Q: What does ωB97X-D3(BJ) give for the gas-phase formation of Rh(C<sub>2</sub>H<sub>5</sub>)<sub>2</sub>Cl and Zn(C<sub>2</sub>H<sub>5</sub>)Cl from Rh(C<sub>2</sub>H<sub>5</sub>)Cl<sub>2</sub> and Zn(C<sub>2</sub>H<sub>5</sub>)<sub>2</sub> via ligand exchange?
A: The internuclear distance of the reacting Zn–C bond in the second reactant is 1.96 Å, the Mayer bond order (MBO) of the reactive Zn–C bond in the second reactant is 0.97 and the q(Zn) (Hirshfeld, second reactant) is 0.48 e.

Q: What does ωB97X-D3(BJ) give for the gas-phase Ga(C<sub>2</sub>H<sub>5</sub>)(CH<sub>3</sub>)<sub>2</sub> + Zn(C<sub>2</sub>H<sub>5</sub>)<sub>2</sub> ligand-exchange product complex before dissociation into Ga(C<sub>2</sub>H<sub>5</sub>)<sub>2</sub>(CH<sub>3</sub>) and Zn(C<sub>2</sub>H<sub>5</sub>)(CH<sub>3</sub>) (singlet)?
A: The d(Zn–C) for the bond formed by the reaction is 2.00 Å and the Mayer bond index of the Zn-C bond that the reaction creates is 0.95.